{"formula": "Sc5Ni4Ga", "sg": "P4/mmm", "xc": "r²SCAN", "formation energy [eV per atom]": -0.5}